r2SCAN+rVV10 run on B/P co-doped amorphous silica (3 B and 2 P per 14 Si, Si₂₈B₆P₄O₇₅ supercell), one Ar atom, lowest-energy interstitial site of one cell, centre 3.1 Å from the nearest pristine host atom, shortest contact with the host Ar···O 3.19 Å, static configuration (remark: the glass is a bond-switching model) finished: harmonic wavenumber ν̃ of the highest-frequency guest mode in a rigid glass matrix = 100 cm-1, 2nd highest harmonic frequency from the guest-only partial Hessian = 60 cm-1, rigid-host harmonic frequency ω of guest mode 3 (in descending order of frequency) = 50 cm-1
r2SCAN+rVV10 run on SiO₂ in non-crystalline form, one CO2 molecule, TS geometry at one supercell's bottleneck, ringed by 9 Si and 9 O atoms and centred 2.4 Å from the nearest atom of the empty host, with a closest C–O contact of 2.53 Å (remark: a learned potential made the glass) finished: harmonic wavenumber ν̃ of the highest-frequency guest mode in a rigid glass matrix = 2410 cm-1, 2nd highest harmonic frequency from the guest-only partial Hessian = 1350 cm-1, rigid-host harmonic frequency ω of guest mode 3 (in descending order of frequency) = 640 cm-1, 4th highest guest harmonic frequency in the frozen-host approximation = 630 cm-1, 5th highest guest harmonic frequency in the frozen-host approximation = 200 cm-1, 6th highest guest harmonic frequency in the frozen-host approximation = 160 cm-1
r2SCAN+rVV10 run on organosilicate glass (SiCOH) with two methyl groups to three Si (modelled as Si27C18O45H54), one triplet O2 molecule, at one cell's lowest site, centred 2.67 Å from the nearest atom of the undisturbed glass, closest contact O to H 2.61 Å, at rest (remark: the glass is a bond-switching model; the search can miss sites where the gas takes an electron or reacts) finished: harmonic wavenumber ν̃ of the highest-frequency guest mode in a rigid glass matrix = 1630 cm-1, 2nd highest harmonic frequency from the guest-only partial Hessian = 100 cm-1, rigid-host harmonic frequency ω of guest mode 3 (in descending order of frequency) = 90 cm-1, 4th highest guest harmonic frequency in the frozen-host approximation = 80 cm-1, 5th highest guest harmonic frequency in the frozen-host approximation = 60 cm-1, 6th highest guest harmonic frequency in the frozen-host approximation = 40 cm-1
r2SCAN+rVV10 run on silicon-rich hydrogenated amorphous silicon nitride (SiN:H) with 13% H (modelled as Si52N56H16), one H2O molecule, at one cell's lowest site, centred 2.16 Å from the nearest atom of the undisturbed glass, closest contact H to N 1.86 Å, at rest (remark: the glass is a bond-switching model; for the intact gas, which may also react with the glass) finished: harmonic wavenumber ν̃ of the highest-frequency guest mode in a rigid glass matrix = 3740 cm-1, 2nd highest harmonic frequency from the guest-only partial Hessian = 3380 cm-1, rigid-host harmonic frequency ω of guest mode 3 (in descending order of frequency) = 1610 cm-1, 4th highest guest harmonic frequency in the frozen-host approximation = 700 cm-1, 5th highest guest harmonic frequency in the frozen-host approximation = 490 cm-1, 6th highest guest harmonic frequency in the frozen-host approximation = 340 cm-1
r2SCAN+rVV10 run on hydrogenated amorphous silicon carbonitride (SiCN:H) with 21% H (modelled as Si46N32C26H28), one Xe atom, at one cell's lowest site, centred 2.35 Å from the nearest atom of the undisturbed glass, closest contact Xe to H 2.54 Å, at rest (remark: the glass is a bond-switching model) finished: harmonic wavenumber ν̃ of the highest-frequency guest mode in a rigid glass matrix = 100 cm-1, 2nd highest harmonic frequency from the guest-only partial Hessian = 70 cm-1, rigid-host harmonic frequency ω of guest mode 3 (in descending order of frequency) = 30 cm-1
r2SCAN+rVV10 run on a-SiO₂ (1 OH per 6 Si, Si₃₆O₇₅H₆ supercell), one CH4 molecule, lowest-energy interstitial site of one cell, centre 3.14 Å from the nearest pristine host atom, shortest contact with the host H···O 2.69 Å, static configuration (remark: the glass is a bond-switching model) finished: harmonic wavenumber ν̃ of the highest-frequency guest mode in a rigid glass matrix = 3140 cm-1, 2nd highest harmonic frequency from the guest-only partial Hessian = 3130 cm-1, rigid-host harmonic frequency ω of guest mode 3 (in descending order of frequency) = 3120 cm-1, 4th highest guest harmonic frequency in the frozen-host approximation = 3010 cm-1, 5th highest guest harmonic frequency in the frozen-host approximation = 1540 cm-1, 6th highest guest harmonic frequency in the frozen-host approximation = 1540 cm-1
r2SCAN+rVV10 run on Al₂SiO₅ in non-crystalline form, one triplet O2 molecule, most favorable site in one cell, center to nearest glass atom 2.53 Å before insertion, shortest contact after insertion 2.70 Å for O–O, no thermal motion (remark: a learned potential made the glass; the search can miss sites where the gas takes an electron or reacts) finished: harmonic wavenumber ν̃ of the highest-frequency guest mode in a rigid glass matrix = 1610 cm-1, 2nd highest harmonic frequency from the guest-only partial Hessian = 200 cm-1, rigid-host harmonic frequency ω of guest mode 3 (in descending order of frequency) = 180 cm-1, 4th highest guest harmonic frequency in the frozen-host approximation = 110 cm-1, 5th highest guest harmonic frequency in the frozen-host approximation = 90 cm-1, 6th highest guest harmonic frequency in the frozen-host approximation = 70 cm-1
r2SCAN+rVV10 run on HfO₂ in non-crystalline form, one H2 molecule, TS geometry at one supercell's bottleneck, ringed by 4 Hf and 4 O atoms and centred 1.8 Å from the nearest atom of the empty host, with a closest H–O contact of 1.74 Å (remark: a learned potential made the glass; for the intact gas, which may also react with the glass) finished: harmonic wavenumber ν̃ of the highest-frequency guest mode in a rigid glass matrix = 3840 cm-1, 2nd highest harmonic frequency from the guest-only partial Hessian = 1470 cm-1, rigid-host harmonic frequency ω of guest mode 3 (in descending order of frequency) = 960 cm-1, 4th highest guest harmonic frequency in the frozen-host approximation = 860 cm-1, 5th highest guest harmonic frequency in the frozen-host approximation = 620 cm-1
r2SCAN+rVV10 run on HfSiO₄ in non-crystalline form, one H2 molecule, TS at one cell's bottleneck, 3 Hf/4 Si/7 O ring, center 1.95 Å from nearest undisplaced glass atom, min. contact H–O 2.09 Å (remark: a learned potential made the glass) finished: harmonic wavenumber ν̃ of the highest-frequency guest mode in a rigid glass matrix = 4470 cm-1, 2nd highest harmonic frequency from the guest-only partial Hessian = 870 cm-1, rigid-host harmonic frequency ω of guest mode 3 (in descending order of frequency) = 540 cm-1, 4th highest guest harmonic frequency in the frozen-host approximation = 420 cm-1, 5th highest guest harmonic frequency in the frozen-host approximation = 300 cm-1
r2SCAN+rVV10 run on organosilicate glass (SiCOH) with one methyl group to three Si (modelled as Si30C10O55H30), one NO molecule, at one cell's lowest site, centred 2.87 Å from the nearest atom of the undisturbed glass, closest contact O to H 2.79 Å, at rest (remark: the glass is a bond-switching model; the search can miss sites where the gas takes an electron or reacts) finished: harmonic wavenumber ν̃ of the highest-frequency guest mode in a rigid glass matrix = 1980 cm-1, 2nd highest harmonic frequency from the guest-only partial Hessian = 110 cm-1, rigid-host harmonic frequency ω of guest mode 3 (in descending order of frequency) = 80 cm-1, 4th highest guest harmonic frequency in the frozen-host approximation = 70 cm-1, 5th highest guest harmonic frequency in the frozen-host approximation = 60 cm-1, 6th highest guest harmonic frequency in the frozen-host approximation = 50 cm-1
r2SCAN+rVV10 run on non-crystalline SiBCN with 8 atom % H (represented by Si₂₈B₂₄N₅₄C₈H₁₀), one H2O molecule, at the TS, bottleneck of one cell, d(center–nearest atom) = 1.7 Å in the unperturbed host, guest–host d_min = 1.63 Å for O···B (remark: the glass is a bond-switching model; for the intact gas, which may also react with the glass; the gas only turns or shifts at the saddle) finished: harmonic wavenumber ν̃ of the highest-frequency guest mode in a rigid glass matrix = 3630 cm-1, 2nd highest harmonic frequency from the guest-only partial Hessian = 3550 cm-1, rigid-host harmonic frequency ω of guest mode 3 (in descending order of frequency) = 1590 cm-1, 4th highest guest harmonic frequency in the frozen-host approximation = 800 cm-1, 5th highest guest harmonic frequency in the frozen-host approximation = 650 cm-1, 6th highest guest harmonic frequency in the frozen-host approximation = 470 cm-1
r2SCAN+rVV10 run on amorphous silicon oxycarbide with 9% C and no H (modelled as Si42C10O64), one Cl2 molecule, at one cell's lowest site, centred 3.33 Å from the nearest atom of the undisturbed glass, closest contact Cl to O 2.76 Å, at rest (remark: the glass is a bond-switching model; for the intact gas, which may also react with the glass) finished: harmonic wavenumber ν̃ of the highest-frequency guest mode in a rigid glass matrix = 540 cm-1, 2nd highest harmonic frequency from the guest-only partial Hessian = 100 cm-1, rigid-host harmonic frequency ω of guest mode 3 (in descending order of frequency) = 80 cm-1, 4th highest guest harmonic frequency in the frozen-host approximation = 60 cm-1, 5th highest guest harmonic frequency in the frozen-host approximation = 50 cm-1, 6th highest guest harmonic frequency in the frozen-host approximation = 40 cm-1
r2SCAN+rVV10 run on non-crystalline SiOCN with 11 atom % H (represented by Si₄₀O₄₀N₁₈C₁₀H₁₄), one N2 molecule, at one cell's bottleneck, in a ring of 11 Si, 2 C, 2 N and 7 O atoms, centred 2.24 Å from the nearest atom of the undisturbed glass, closest contact N to H 2.41 Å, at the transition state (remark: the glass is a bond-switching model; for the intact gas, which may also react with the glass) finished: harmonic wavenumber ν̃ of the highest-frequency guest mode in a rigid glass matrix = 2490 cm-1, 2nd highest harmonic frequency from the guest-only partial Hessian = 200 cm-1, rigid-host harmonic frequency ω of guest mode 3 (in descending order of frequency) = 180 cm-1, 4th highest guest harmonic frequency in the frozen-host approximation = 160 cm-1, 5th highest guest harmonic frequency in the frozen-host approximation = 130 cm-1
r2SCAN+rVV10 run on La₂O₃ in non-crystalline form, one H2O molecule, lowest-energy interstitial site of one cell, centre 2.48 Å from the nearest pristine host atom, shortest contact with the host H···O 1.47 Å, static configuration (remark: a learned potential made the glass; for the intact gas, which may also react with the glass; a structure isn't fully relaxed) finished: 7th highest guest harmonic frequency in the frozen-host approximation = 320 cm-1, 8th highest guest harmonic frequency in the frozen-host approximation = 240 cm-1, 9th highest guest harmonic frequency in the frozen-host approximation = 140 cm-1
r2SCAN+rVV10 run on amorphous carbon hydrogenated to 36 at.% H (model composition C₉₆H₅₄), one triplet O2 molecule, saddle point at one simulation cell's bottleneck, 21-membered C ring, centred 1.44 Å from the closest atom of the pristine glass, closest contact O···H 1.94 Å (remark: the glass is a bond-switching model; the search can miss sites where the gas takes an electron or reacts) finished: harmonic wavenumber ν̃ of the highest-frequency guest mode in a rigid glass matrix = 1480 cm-1, 2nd highest harmonic frequency from the guest-only partial Hessian = 300 cm-1, rigid-host harmonic frequency ω of guest mode 3 (in descending order of frequency) = 200 cm-1, 4th highest guest harmonic frequency in the frozen-host approximation = 150 cm-1, 5th highest guest harmonic frequency in the frozen-host approximation = 120 cm-1
r2SCAN+rVV10 run on amorphous SiC:H with a hydrogen content of 42 at.% (simulation cell Si₄₀C₄₄H₆₀), one Cl2 molecule, lowest-energy interstitial site of one cell, centre 2.17 Å from the nearest pristine host atom, shortest contact with the host Cl···H 1.90 Å, static configuration (remark: the glass is a bond-switching model; for the intact gas, which may also react with the glass) finished: harmonic wavenumber ν̃ of the highest-frequency guest mode in a rigid glass matrix = 340 cm-1, 2nd highest harmonic frequency from the guest-only partial Hessian = 210 cm-1, rigid-host harmonic frequency ω of guest mode 3 (in descending order of frequency) = 150 cm-1, 4th highest guest harmonic frequency in the frozen-host approximation = 120 cm-1, 5th highest guest harmonic frequency in the frozen-host approximation = 100 cm-1, 6th highest guest harmonic frequency in the frozen-host approximation = 80 cm-1
r2SCAN+rVV10 run on amorphous Al3O3N, one He atom, at one cell's lowest site, centred 2.24 Å from the nearest atom of the undisturbed glass, closest contact He to O 2.32 Å, at rest (remark: a learned potential made the glass) finished: harmonic wavenumber ν̃ of the highest-frequency guest mode in a rigid glass matrix = 500 cm-1, 2nd highest harmonic frequency from the guest-only partial Hessian = 240 cm-1, rigid-host harmonic frequency ω of guest mode 3 (in descending order of frequency) = 180 cm-1
r2SCAN+rVV10 run on Ga₂O₃ in non-crystalline form, one H2O molecule, lowest-energy interstitial site of one cell, centre 2.59 Å from the nearest pristine host atom, shortest contact with the host H···O 1.43 Å, static configuration (remark: a learned potential made the glass; bonds of the glass change; for the intact gas, which may also react with the glass) finished: harmonic wavenumber ν̃ of the highest-frequency guest mode in a rigid glass matrix = 3220 cm-1, 2nd highest harmonic frequency from the guest-only partial Hessian = 1840 cm-1, rigid-host harmonic frequency ω of guest mode 3 (in descending order of frequency) = 1570 cm-1, 4th highest guest harmonic frequency in the frozen-host approximation = 1250 cm-1, 5th highest guest harmonic frequency in the frozen-host approximation = 1000 cm-1, 6th highest guest harmonic frequency in the frozen-host approximation = 820 cm-1
r2SCAN+rVV10 run on bridged organosilica glass (SiCOH) with 25% CH₂ and 75% O bridges (simulated as Si₃₂C₁₆O₄₈H₃₂), one CH4 molecule, most favorable site in one cell, center to nearest glass atom 2.5 Å before insertion, shortest contact after insertion 2.32 Å for H–H, no thermal motion (remark: the glass is a bond-switching model) finished: harmonic wavenumber ν̃ of the highest-frequency guest mode in a rigid glass matrix = 3150 cm-1, 2nd highest harmonic frequency from the guest-only partial Hessian = 3130 cm-1, rigid-host harmonic frequency ω of guest mode 3 (in descending order of frequency) = 3120 cm-1, 4th highest guest harmonic frequency in the frozen-host approximation = 3010 cm-1, 5th highest guest harmonic frequency in the frozen-host approximation = 1540 cm-1, 6th highest guest harmonic frequency in the frozen-host approximation = 1540 cm-1
r2SCAN+rVV10 run on amorphous Nb2O5, one H2 molecule, at one cell's bottleneck, in a ring of 6 Nb and 6 O atoms, centred 2.03 Å from the nearest atom of the undisturbed glass, closest contact H to O 2.04 Å, at the transition state (remark: a learned potential made the glass) finished: harmonic wavenumber ν̃ of the highest-frequency guest mode in a rigid glass matrix = 4440 cm-1, 2nd highest harmonic frequency from the guest-only partial Hessian = 840 cm-1, rigid-host harmonic frequency ω of guest mode 3 (in descending order of frequency) = 660 cm-1, 4th highest guest harmonic frequency in the frozen-host approximation = 550 cm-1, 5th highest guest harmonic frequency in the frozen-host approximation = 430 cm-1
r2SCAN+rVV10 run on phosphosilicate glass with one P to eight Si (modelled as Si32P4O74), one Ne atom, at one cell's bottleneck, in a ring of 9 Si, 1 P and 10 O atoms, centred 2.21 Å from the nearest atom of the undisturbed glass, closest contact Ne to O 2.49 Å, at the transition state (remark: the glass is a bond-switching model) finished: harmonic wavenumber ν̃ of the highest-frequency guest mode in a rigid glass matrix = 250 cm-1, 2nd highest harmonic frequency from the guest-only partial Hessian = 180 cm-1
r2SCAN+rVV10 run on Si₄O₅N₂ in non-crystalline form, one NO molecule, lowest-energy interstitial site of one cell, centre 2.79 Å from the nearest pristine host atom, shortest contact with the host N···O 2.72 Å, static configuration (remark: a learned potential made the glass; the search can miss sites where the gas takes an electron or reacts; a structure isn't fully relaxed) finished: harmonic wavenumber ν̃ of the highest-frequency guest mode in a rigid glass matrix = 1960 cm-1, 2nd highest harmonic frequency from the guest-only partial Hessian = 190 cm-1, rigid-host harmonic frequency ω of guest mode 3 (in descending order of frequency) = 140 cm-1, 4th highest guest harmonic frequency in the frozen-host approximation = 90 cm-1, 5th highest guest harmonic frequency in the frozen-host approximation = 90 cm-1
r2SCAN+rVV10 run on Si₃N₄ in non-crystalline form, one Ar atom, lowest-energy interstitial site of one cell, centre 2.36 Å from the nearest pristine host atom, shortest contact with the host Ar···N 2.57 Å, static configuration (remark: a learned potential made the glass) finished: harmonic wavenumber ν̃ of the highest-frequency guest mode in a rigid glass matrix = 260 cm-1, 2nd highest harmonic frequency from the guest-only partial Hessian = 190 cm-1, rigid-host harmonic frequency ω of guest mode 3 (in descending order of frequency) = 120 cm-1
r2SCAN+rVV10 run on ZrO₂ in non-crystalline form, one Ne atom, lowest-energy interstitial site of one cell, centre 2.28 Å from the nearest pristine host atom, shortest contact with the host Ne···O 2.48 Å, static configuration (remark: a learned potential made the glass) finished: harmonic wavenumber ν̃ of the highest-frequency guest mode in a rigid glass matrix = 210 cm-1, 2nd highest harmonic frequency from the guest-only partial Hessian = 160 cm-1, rigid-host harmonic frequency ω of guest mode 3 (in descending order of frequency) = 150 cm-1